Simulation summary

Q: What does RPBE give for ordered Nb-for-Mo substitution (1 per 16 Mo sites) in Mo (space group Im-3m) (neutral Mo15Nb cell of symmetry Pm-3m, in tension along [100], other stresses relaxed) (remark: not checked against measurements; earlier instabilities weren't tested)?
A: The ideal tensile strength (first peak of the true stress) is 27.1 GPa and the engineering tensile strain at the peak stress is 12.5 %.